Computed values

crystal & case & functional & remark & kinetic energy of the SiF(NH2) along the normal (at 8.08 fs) [eV] & kinetic energy of the SiF(NH2) along the normal (at 16.67 fs) [eV] & kinetic energy of the SiF(NH2) along the normal (at 29.27 fs) [eV] & kinetic energy of the SiF(NH2) along the normal (at 47.19 fs) [eV] & kinetic energy of the SiF(NH2) along the normal (at 81.17 fs) [eV] & kinetic energy of the SiF(NH2) along the normal (at 119.64 fs) [eV] \\
\hline
reconstructed NH2- and NH-terminated amorphous Si3N4 surface with 3.4 HF/nm² added & recoil ejection of SiF(NH2) from the surface, kick along the outward normal to the group SiF(NH2) as a whole, which has 2 Si-N bonds to the surface and whose Si lies 2.02 Å below the highest atom, 1.16 nm² cell at 0 K, one trajectory after a recoil of 14.58 eV & r²SCAN molecular dynamics & a learned potential made the glass & 12.13 & 8.26 & 3.98 & 1.22 & 0.58 & 0.55 \\